{"compound": "ordered Hf0.5Zr0.5O2", "space_group": "Pc", "system": "F on the O site adjacent to Ti on the Hf site (FO–TiHf), polar orthorhombic phase, Hf and Zr in alternate (001) planes, charge 0, spin 1/2, on the O site with 2 Hf and 1 Zr at a mean 2.11 Å, about C1 symmetry, nucleus: F with 1 Ti at 2.15 Å, 1 Hf at 2.27 Å and 1 Zr at 2.29 Å, part of the defect, 2.15 Å from the atom with the most spin", "method": "HSE06", "site spin magnetisation (Voronoi-cell integration) [electrons]": 0.015, "local p-channel spin population (PAW-sphere projection) [electrons]": 0.001}
{"compound": "diamond cubic Si", "system": "substitutional Pt adjacent to substitutional Sb (PtSi–SbSi), charge 0, spin 1/2, about Cs symmetry, nucleus: Si with 1 Pt at 2.33 Å and 3 Si at 2.33 to 2.36 Å, 2.33 Å from the atom with the most spin", "method": "DD-PBE0 on HSE06 geometries", "site spin magnetisation (Voronoi-cell integration) [electrons]": 0.198}
{"compound": "sapphire (Al2O3)", "system": "Mn on the Al site (MnAl), charge +1, spin 3/2, about C3 symmetry, nucleus: O with 3 Al at 1.88 to 2.02 Å and 1 Mn at 1.92 Å, 1.92 Å from the atom with the most spin, mean of 3 alike", "method": "r²SCAN on HSE06 geometries", "site spin magnetisation (Voronoi-cell integration) [electrons]": 0.001}
{"compound": "monoclinic HfO2", "space_group": "P21/c", "system": "Lu on Hf's site next to W on Hf's site, charge 0, spin 1/2, about C1 symmetry, nucleus: Hf with 7 O at 2.04 to 2.32 Å, 3.41 Å from the atom with the most spin", "method": "PBEsol on HSE06 geometries", "site spin magnetisation (Voronoi-cell integration) [electrons]": 0.013}
{"compound": "quartz (SiO2)", "space_group": "P3221", "system": "Al on the Si site adjacent to an interstitial Li atom (Al_Si–Li_i), charge +1, spin 1/2, about C1 symmetry, nucleus: Si with 4 O at 1.59 to 1.69 Å, 1.69 Å from the atom with the most spin", "method": "r²SCAN on HSE06 geometries", "remark": "HSE06, which gave the structure, may spread the hole too far", "site spin magnetisation (Voronoi-cell integration) [electrons]": -0.015}
{"compound": "beta-Si3N4", "space_group": "P63/m", "system": "C on N's site next to Si on N's site, charge -1, spin 1/2, on the N site with 3 Si at a mean 1.73 Å and the N site with 3 Si at a mean 1.73 Å, about C1 symmetry, nucleus: Si with 1 C at 1.95 Å and 3 Si at 2.11 to 2.19 Å, part of the defect, 2.11 Å from the atom with the most spin", "method": "DD-PBE0 on HSE06 geometries", "remark": "this charge is never the stable one", "site spin magnetisation (Voronoi-cell integration) [electrons]": 0.179}
{"compound": "2H-AlN", "system": "Ir on the Al site (IrAl), charge +1, spin 1/2, about C1 symmetry, nucleus: Ir with 4 N at 1.97 to 2.06 Å, part of the defect and with the most spin", "method": "HSE06", "site spin magnetisation (Voronoi-cell integration) [electrons]": 0.571, "s-orbital spin population in the atom's PAW sphere [electrons]": 0.026, "local p-channel spin population (PAW-sphere projection) [electrons]": 0.018, "N_d↑ − N_d↓ in the atom's PAW sphere [electrons]": 0.485}
{"compound": "4H-SiC", "space_group": "P63mc", "system": "Al on Si's site next to Al on Si's site, 4H polytype, charge -1, spin 1/2, on the hexagonal site of Si and the hexagonal site of Si, about Cs symmetry, nucleus: Si with 4 C at 1.83 to 1.90 Å, 1.83 Å from the atom with the most spin, mean of 2 alike", "method": "PBEsol on HSE06 geometries", "site spin magnetisation (Voronoi-cell integration) [electrons]": 0.004}
{"compound": "rutile SnO2", "space_group": "P42/mnm", "system": "Bi on Sn's site, charge 0, spin 1/2, about D2h symmetry, nucleus: Sn with 6 O at 2.06 to 2.07 Å, 5.73 Å from the atom with the most spin, mean of 8 alike", "method": "DD-PBE0 on HSE06 geometries", "site spin magnetisation (Voronoi-cell integration) [electrons]": 0.001}
{"compound": "C", "space_group": "Fd-3m", "system": "substitutional O adjacent to substitutional Sn (OC–SnC), charge +1, spin 1/2, about Cs symmetry, nucleus: C with 4 C at 1.49 to 1.55 Å, 1.49 Å from the atom with the most spin, mean of 2 alike", "method": "r²SCAN on HSE06 geometries", "site spin magnetisation (Voronoi-cell integration) [electrons]": 0.000}
{"compound": "zinc-blende Si0.5Ge0.5", "system": "Ni on the Si site (NiSi), an ordered alloy, charge +1, spin 1/2, about C3v symmetry, nucleus: Ge with 4 Si at 2.40 Å, 6.04 Å from the atom with the most spin, mean of 3 alike", "method": "HSE06", "remark": "sensitive to the k-mesh", "site spin magnetisation (Voronoi-cell integration) [electrons]": 0.022, "s-orbital spin population in the atom's PAW sphere [electrons]": 0.002, "local p-channel spin population (PAW-sphere projection) [electrons]": 0.013, "N_d↑ − N_d↓ in the atom's PAW sphere [electrons]": 0.001}
{"compound": "rutile TiO2", "space_group": "P42/mnm", "system": "Ta on the Ti site (TaTi), charge 0, spin 1/2, about C2v symmetry, nucleus: Ta with 6 O at 1.96 to 1.99 Å, part of the defect, 8.86 Å from the atom with the most spin", "method": "HSE06", "remark": "the defect's images may have set the spin's place", "site spin magnetisation (Voronoi-cell integration) [electrons]": 0.001, "N_d↑ − N_d↓ in the atom's PAW sphere [electrons]": 0.001}
{"compound": "HfSiO4", "space_group": "I41/amd", "system": "P on Si's site next to Si on Hf's site, charge 0, spin 1/2, about C1 symmetry, nucleus: Hf with 8 O at 2.11 to 2.26 Å, 6.21 Å from the atom with the most spin", "method": "r²SCAN on HSE06 geometries", "site spin magnetisation (Voronoi-cell integration) [electrons]": 0.001}
{"compound": "cubic Y2O3", "space_group": "Ia-3", "system": "Ge on the Y site adjacent to an Y vacancy (GeY–VY), charge -1, spin 1/2, on the Y site with 6 O at a mean 2.28 Å and the Y site with 6 O at a mean 2.28 Å, about C1 symmetry, nucleus: Y with 6 O at 2.20 to 2.50 Å, 2.22 Å from the atom with the most spin", "method": "PBEsol on HSE06 geometries", "remark": "this charge is never the stable one", "site spin magnetisation (Voronoi-cell integration) [electrons]": -0.009}
{"compound": "monoclinic ZrO2", "space_group": "P21/c", "system": "F on the O site adjacent to N on the O site (FO–NO), charge +1, spin 1/2, on the O site with 3 Zr at a mean 2.09 Å and the O site with 3 Zr at a mean 2.09 Å, about C1 symmetry, nucleus: O with 3 Zr at 2.06 to 2.15 Å, 2.87 Å from the atom with the most spin", "method": "r²SCAN on HSE06 geometries", "remark": "this charge is never the stable one", "site spin magnetisation (Voronoi-cell integration) [electrons]": 0.024}
{"compound": "cubic GaP", "system": "Li on the Ga site (LiGa), charge -1, spin 1/2, about C3v symmetry, nucleus: Ga with 4 P at 2.34 to 2.38 Å, 2.34 Å from the atom with the most spin, mean of 3 alike", "method": "DD-PBE0 on HSE06 geometries", "site spin magnetisation (Voronoi-cell integration) [electrons]": 0.004}